{"formula": "an isolated pair of neutral Re and Hg atoms", "case": "lowest electronic state found", "xc": "scalar-relativistic r²SCAN", "highest occupied orbital energy (2.8 Å apart) [eV]": -4.41}
{"formula": "isolated neutral C–Ga atom pair", "case": "lowest electronic state identified", "xc": "scalar-relativistic r²SCAN", "highest occupied orbital energy (1.5 Å apart) [eV]": -5.42, "highest occupied orbital energy (1.6 Å apart) [eV]": -5.55}
{"formula": "an isolated pair of neutral B and Br atoms", "case": "lowest electronic state found", "xc": "scalar-relativistic r²SCAN", "highest occupied orbital energy (0.125 Å apart) [eV]": -3.13, "highest occupied orbital energy (0.15 Å apart) [eV]": -3.07, "highest occupied orbital energy (0.2 Å apart) [eV]": -3.04, "highest occupied orbital energy (0.25 Å apart) [eV]": -2.62, "highest occupied orbital energy (0.3 Å apart) [eV]": -2.71, "highest occupied orbital energy (0.35 Å apart) [eV]": -2.75}
{"formula": "an isolated pair of neutral Na and Co atoms", "case": "lowest electronic state found", "xc": "scalar-relativistic r²SCAN", "highest occupied orbital energy (0.45 Å apart) [eV]": -7.46, "highest occupied orbital energy (0.5 Å apart) [eV]": -7.61, "highest occupied orbital energy (0.6 Å apart) [eV]": -6.65, "highest occupied orbital energy (0.7 Å apart) [eV]": -6.07, "highest occupied orbital energy (0.8 Å apart) [eV]": -5.24, "highest occupied orbital energy (0.9 Å apart) [eV]": -4.18}